Simulation summary

- the gas-phase dissociation CMe → C + CH3: r2SCAN-D4//ωB97X-D3(BJ) (remark: not checked against measurements) bond dissociation energy at 0 K 3.64 eV
- gas-phase dissociation TaEt → Ta + C2H5: B2GP-PLYP-D3(BJ)//ωB97X-D3(BJ) (remark: not checked against measurements; an atom's spin-orbit lowering may be too small) bond dissociation energy at 0 K 2.32 eV
- the gas-phase dissociation NCO → CO + N, parent molecule: the neutral radical of the isocyanato ligand: CCSD(T)//ωB97X-D3(BJ) (remark: not checked against measurements) bond dissociation energy at 0 K 2.24 eV
- H atom loss from gaseous CH₂SiH₃ to form SiH₂CH₂, parent molecule: silylmethyl radical: PBE0-D3(BJ)//ωB97X-D3(BJ) (remark: not checked against measurements) bond dissociation energy at 0 K 2.42 eV
- the gas-phase dissociation C2H4 → CH2 + CH2, parent molecule: ethylene: CCSD(T)//ωB97X-D3(BJ) (remark: not checked against measurements) bond dissociation energy at 0 K 7.40 eV
- gas-phase dissociation EtOH → C2H5 + OH, parent molecule: ethanol: ωB97M-V//ωB97X-D3(BJ) (remark: not checked against measurements) bond dissociation energy at 0 K 3.96 eV
- gas-phase dissociation TiCpF3 → TiF3 + Cp: PBE0-D3(BJ)//ωB97X-D3(BJ) (remark: not checked against measurements) bond dissociation energy at 0 K 3.06 eV
- gas-phase dissociation Ti(NH2)(NMe2) → Ti(NH2) + NMe2: ωB97M-V//ωB97X-D3(BJ) (remark: not checked against measurements; a structure keeps a stray imaginary mode) bond dissociation energy at 0 K 3.47 eV
- Cl atom loss from gaseous RuFCl₂ to form RuFCl: B2GP-PLYP-D3(BJ)//ωB97X-D3(BJ) (remark: not checked against measurements; an electronic state is unsure) bond dissociation energy at 0 K 2.32 eV
- gas-phase dissociation SiMe(CF3) → SiMe + CF3: PBE0-D3(BJ)//ωB97X-D3(BJ) (remark: not checked against measurements) bond dissociation energy at 0 K 2.94 eV
- the gas-phase dissociation ZrF(NMe2) → Zr(NMe2) + F: PBE0-D3(BJ)//ωB97X-D3(BJ) (remark: not checked against measurements; a ground state's spin is unsure) bond dissociation energy at 0 K 6.76 eV
- Cl atom loss from gaseous IrHCl to form IrH: r2SCAN-D4//ωB97X-D3(BJ) (remark: not checked against measurements) bond dissociation energy at 0 K 3.48 eV